At the r²SCANh level, dolomite CaMg(CO3)2 (space group R-3) shows an ε_∞ of 2.60.
At the BLYP level, BaGd2CuO5 (space group Pnma) shows an ε_∞ of 6.42.
At the revPBE level, tetragonal ADA (NH6AsO4) shows an ε_∞ of 2.43.
According to DFT-PBEsol, scheelite-type KIO4 has an ε_∞ of 2.84.
According to DFT (r2SCAN), rutile TiO2 (space group P42/mnm) has an ε_∞ of 7.00. When it is measured, the electronic permittivity is 7.37 (rutile, weighted mean over directions).
According to DFT (LDA), diopside (CaMgSi2O6) (space group C2/c) has an ε_∞ of 3.07.
At the B3LYP level, I1 In1 (space group Cmcm) (remark: it relaxed far from the starting structure) shows an ε_∞ of 3.24. In the lab, it shows an electronic permittivity of 7.7.
At the revPBE+D3 level, Al1 Ca2 O6 Ta1 (space group P2_1/c) shows an ε_∞ of 4.28.